First-principles data

According to LDA, lanthanum yttrium oxide (LaYO3) [P-3m1] has a formation energy per atom of -3.78 eV atom⁻¹.